Calculated properties

Task: estimate the ωB97M-V/SMD//B3LYP-D4 with no outer waters result for [MoO₂(C₃H₂O₄)(C₃H₃O₄)(H₂O)]⁻(aq) (distorted octahedral, singlet, ligand bound by 3 carboxyl O, protonated at carboxyl O; ligand, in any protonation state: malonate).
Answer: lowest Wiberg bond order from Mo to the ligand's carboxyl O 0.38, highest Wiberg bond order from Mo to the ligand's carboxyl O 0.57, lowest Wiberg bond order from Mo to oxo 1.75, highest Wiberg bond order from Mo to oxo 1.80 and Wiberg bond order from Mo to water 0.17